First-principles data

Calculations on a surface Cu atom (bonded to 9 Cu, and to Cl of the adsorbate; 0.1 Å above the adsorbate-free surface's top heavy atom; one of 3 alike) beside the adsorbed product of the step MoO2Cl2 → MoO2Cl* + Cl* on pristine Cu(111) (coverage 1.14 per nm²) with r2SCAN on r2SCAN+rVV10 geometries (remark: the product may have lower forms) yield an initial-state Bader charge of Cu (no core hole) of 0.14 e, a final-state partial charge on Cu from Bader analysis, including the charge of the core hole of 0.64 e and a CLS_max − CLS_min for Cu 2p3/2 over like atoms (initial state) of 0.08 eV.